First-principles data

DFT (PBEsol) predicts that SnCu4SiS6 (Cm) has a formation energy from the elements of -0.4 eV per atom.

DFT (PBEsol) predicts that In2Ga5P6Sb (R3m) (+2.25% biaxial strain in the (0001) plane) has a computed energy band gap of 0.0 eV.